First-principles data

Q: What does PBEsol on r2SCAN+rVV10 geometries give for an unsupported 6-cation-layer HfO₂ (001) slab cleaved from the tetragonal P42/nmc phase (Miller indices referred to a 3.6 × 3.6 × 5.2 Å cell, 1 HCl adsorbed per 25 Å² surface cell on each side) (remark: not checked against measurements)?
A: The energy of the crystal that it was cut from relative to the bulk monoclinic (P21/c) phase is 134.8 meV per cation.

Q: What does one-shot HSE06 on r2SCAN+rVV10 orbitals and geometries give for a substrate-free Hf₀.₅Zr₀.₅O₂ film with a thickness of 6 cation layers, cut parallel to the (001) plane of the polar Pca21 crystal (polar axis along c, alternating Hf/Zr layers, uptake of 1 HF per 26 Å² on each face, face polarity labels taken from the as-cut slab) (remark: not checked against measurements)?
A: The energy of the crystal that it was cut from relative to the bulk monoclinic (P21/c) phase is 66.7 meV per cation.

Task: estimate the HSE06 on r2SCAN+rVV10 geometries result for a substrate-free ZrO₂ film with a thickness of 4 cation layers, cut parallel to the (001) plane of the polar Pca21 crystal (polar c axis, 2 H₂O adsorbed on each surface per 27 Å² cell, surfaces labeled by the as-cut polarization) (remark: not checked against measurements).
Answer: energy of the crystal that it was cut from relative to the bulk monoclinic (P21/c) phase 62.7 meV per cation